A S substitutional on C in zinc blende CSi (q = +1, 1 unpaired spin) was studied in r²SCAN + T-matrix (remark: not checked against measurements; the defect's scattering is probably a little low; a charged defect's resonance can depend on the cell's size; leaves out scattering by the defect's spin or reorientation; sensitive to a small gap between the defect's levels), where its lowest phonon scattering resonance frequency (sharp or broad) from phase-shift analysis equals 7.5 THz.